Simulation summary

Nb4C2SiSn (No. 187) by HSE06 → density of states within about 0.4 eV of the Fermi level 0.380 states/eV per atom
Mg3Hf2ZrNi3 (Amm2) by AM05 → density of states within about 0.4 eV of the Fermi level 0.840 states/eV per atom
B2 CoGa by LDA → density of states within about 0.4 eV of the Fermi level 0.620 states/eV per atom
Y8Si3Te3Se (R-3m), neutral Se interstitial, 30-atom cell by r2SCAN → density of states within about 0.4 eV of the Fermi level 0.313 states/eV per atom
Ru2CoNi2Al5 (No. 123), Mo_Ru center, 1 in 8 by r2SCAN → density of states within about 0.4 eV of the Fermi level 0.403 states/eV per atom, spin polarisation near the Fermi level 8.61 %, net spin moment of the cell 4.521 μB
BaPd3Ga4 (No. 123), Au_Pd center (8-fold site), 8.33% Au by HSE06 → density of states within about 0.4 eV of the Fermi level 0.363 states/eV per atom
NbAu2Ag (No. 8), V_Nb^{0} center, 36-atom cell by PBEsol → density of states within about 0.4 eV of the Fermi level 0.543 states/eV per atom
YPd4Al3 (R-3m), neutral Pd vacancy (14-fold site), 32-atom cell by r2SCAN+SOC → density of states within about 0.4 eV of the Fermi level 0.389 states/eV per atom